Q: What does ωB97M-V without VV10//ωB97X-D3(BJ) give for gaseous GaCl2(NHtBu) (name: (tert-butylamido)dichlorogallium) (remark: not checked against measurements)?
A: The static electronic polarizability (αxx + αyy + αzz)/3 is 16.9 Å³.